First-principles data

Formula  Symmetry  System  Theory  Remark  Surface energy [J/m2]
monoclinic CrF2 (001)  P21/c, No. 14  7.1 Å thick layer  GGA-PBEsol  -  0.9
orthorhombic ThPd (001)  Pnma, No. 62  11.6 Å thick layer  PET-MAD-S 1.6 (machine-learned potential)  -  1.4
cubic SrHg (110)  Pm-3m, No. 221  5.7 Å thick layer  RPBE  -  0.7
monoclinic MgCdZnO3 (010)  Cm, No. 8  8.3 Å thick layer  GGA-PBE  doubtful: it includes the strain energy of another functional's geometry  1.0
monoclinic RhSi (010)  P21/c, No. 14  9.2 Å thick layer  DFT-LDA  doubtful: it includes the strain energy of another functional's geometry  2.1
alpha-ZrSi (100)  Pnma, No. 62  3.5 Å thick layer  GGA-PBE  -  2.3
corundum-type In2O3  R-3c  (0001) surface, 4.9 Å film  GGA-PBEsol  -  1.3
HfFeSi  Pnma  (010) surface, 7.9 Å film  GGA-PBEsol  doubtful  2.9